Calculated properties

Calculations on perovskite neodymium gallium oxide(120) with r2SCAN meta-GGA yield a surface energy of 1.44 J/m2.
Calculations on CoPd2(001) in Immm, No. 71 with r2SCAN meta-GGA yield a surface energy of 1.74 J/m2.